Simulation summary

At the r2SCAN on r2SCAN+rVV10 geometries level, a surface Si atom (bonded to 3 N, and to Ru of the adsorbate; 0.1 Å below the adsorbate-free surface's top heavy atom) beside intact adsorbed RuCp2 on bare β-Si3N4(0001) (coverage 0.67 per nm²) (remark: the surface is metastable, as it has a lower form; partly dissociated, with a bond stretched by over 18%) shows a Bader charge on Si in the ground state of 2.46 e and a q_Bader(Si) with the core hole (hole charge included) of 2.13 e.

According to r2SCAN on r2SCAN+rVV10 geometries, a Si atom (in ClH2OSi; bonded to H, O and Cl, and to O of the surface) of the adsorbed product of the step O-SiHCl2* + H2O → O-SiHCl(OH)* + HCl (earlier: SiHCl3 binds at O-H and loses Cl as HCl) on α-cristobalite SiO2(101) surface with 4.9 single silanol groups per nm² (adsorption density 0.61 nm⁻²) (remark: the product may have lower forms) has a Bader charge on Si in the ground state of 3.01 e, a q_Bader(Si) with the core hole (hole charge included) of 2.80 e and a screening electrons gained by the adsorbate with the core hole (Bader count, which overstates charge transfer) of 0.23.

At the r2SCAN on r2SCAN+rVV10 geometries level, a surface Si atom (bonded to 3 Si, and to Pt of the adsorbate; 0.3 Å below the adsorbate-free surface's top heavy atom) beside reacted Pt(MeCp)Me3 (split into C8H13Pt (on Si) and CH3 (on Si)) on bare Si(100), with buckled dimers (p(2×2)) (coverage 0.85 per nm²) (remark: other products may be lower) shows a Bader charge on Si in the ground state of 0.39 e and a q_Bader(Si) with the core hole (hole charge included) of -0.77 e.

According to r²SCAN, Si on Ru's site at the top of the slip by 1/3[-12-10] on (10-10) in Ru (P63/mmc) has a net atomic charge of Si from Bader analysis, site nearest the fault plane of 0.35 e, a nearest-neighbor distance of Si on the site nearest the fault plane of 2.506 Å, a Q_Bader(Si), far from the fault of 0.34 e, a shortest interatomic distance to Si at a site far from the fault of 2.639 Å and a V_rel (far from the fault) of -0.9 Å^3.

At the r2SCAN on r2SCAN+rVV10 geometries level, a surface Si atom (bonded to H, 3 Co and 3 Si; level with the adsorbate-free surface's top heavy atom) beside reacted AlHMe2 (split into CH3Al (on Co and Si), H (on Co and Si) and CH3 (on Si)) on clean Si-Co-Si trilayer-terminated CoSi2(111) (adsorption density 0.91 nm⁻²) (remark: other products may be lower) shows a Bader charge on Si in the ground state of 0.79 e and a q_Bader(Si) with the core hole (hole charge included) of -0.23 e.

According to r²SCAN, C_N in sinoite (disilicon dinitride oxide) (charge state -1) has a Bader charge of one Si atom 3.3 Å from the defect center of 3.12 e and a Bader charge of one O atom 3.5 Å from the defect center of -1.64 e.

According to r²SCAN, a nearest-neighbor N_i–O_i pair in 4H-carborundum (P6_3mc) (4H polytype, +1 charge state, C site with 4 Si neighbors at 1.89 Å) has a mean Bader charge per atom for 2 Si atoms lying 3.7 Å from the defect center of 2.71 e and a Bader charge of one C atom 3.9 Å from the defect center of -2.73 e.

According to r²SCAN, Si on C's site in Ti2AlC (P63/mmc) has a partial charge on silicon from Bader analysis of -1.47 e, an atomic magnetic moment of silicon of 0.0 μ_B, a trace of the relaxation volume tensor of 14.9 Å^3 and a minimum Si-Ti distance of 2.31 Å.